Task: estimate the HISS+SOC result for Y2Pt4InGa (P-3m1).
Answer: density of electronic states g(E) within roughly 0.2 eV on either side of the Fermi level 0.443 states/eV per atom

Q: What does r2SCAN+SOC give for BaMg2AuAg (I4mm)?
A: The density of electronic states g(E) within roughly 0.2 eV on either side of the Fermi level is 0.479 states/eV per atom.

Q: What does r2SCAN+SOC give for a Pd2Au3CuSn6(110) slab (C2/m) (12.3 Å film)?
A: The density of electronic states g(E) within roughly 0.2 eV on either side of the Fermi level is 0.434 states/eV per atom.

Q: What does DFT (PBEsol) give for a CoNi2Ga6(10-10) slab (P-3m1) (13.8 Å film)?
A: The density of electronic states g(E) within roughly 0.2 eV on either side of the Fermi level is 0.555 states/eV per atom.

Q: What does DFT (r2SCAN) give for a Mg5Pd4Sn(110) slab (P4/mmm) (6.6 Å film)?
A: The density of electronic states g(E) within roughly 0.2 eV on either side of the Fermi level is 0.410 states/eV per atom.

Task: estimate the DFT (PBEsol) result for an Ir4Rh4Ni(100) slab (I4/mmm) (8.0 Å film).
Answer: density of electronic states g(E) within roughly 0.2 eV on either side of the Fermi level 1.534 states/eV per atom

Q: What does DFT (PBEsol) give for a thin film exposing the (100) face of Ca2MgPt2 (about 9 Å thick) (remark: doubtful)?
A: The density of electronic states g(E) within roughly 0.2 eV on either side of the Fermi level is 0.445 states/eV per atom.

Task: estimate the DFT (PBEsol) result for Zr6MoAg (C2/m) (remark: doubtful: it relaxed to a cell whose proportions differ from the given one's by over 8%).
Answer: density of electronic states g(E) within roughly 0.2 eV on either side of the Fermi level 1.017 states/eV per atom, Hill shear modulus 42.18 GPa, E_Hill 112.7 GPa, C11 168.4 GPa, C12 85.09 GPa and C13 95.18 GPa

Task: estimate the GAM result for a WPd3Cu2(110) slab (P4/mmm) (5.9 Å film).
Answer: density of electronic states g(E) within roughly 0.2 eV on either side of the Fermi level 0.620 states/eV per atom

Task: estimate the DFT (r2SCAN) result for a Ga-III(100) slab (I4/mmm) (11.2 Å film) (remark: doubtful).
Answer: density of electronic states g(E) within roughly 0.2 eV on either side of the Fermi level 0.443 states/eV per atom

Task: estimate the DFT (r2SCAN) result for the (10-10) surface of Ca3RhGa3Ge2 (P-62m) (17.8 Å film).
Answer: density of electronic states g(E) within roughly 0.2 eV on either side of the Fermi level 0.577 states/eV per atom

Q: What does DFT (PBEsol) give for an Ag2Cu3Al8(110) slab (Cmmm) (13.7 Å film)?
A: The density of electronic states g(E) within roughly 0.2 eV on either side of the Fermi level is 0.338 states/eV per atom.